Simulation summary

| formula | symmetry | functional | theoretical E_g [eV] |
|---|---|---|---|
| BaFe2O4 | Cmc21 | HSE06 | 4.68 |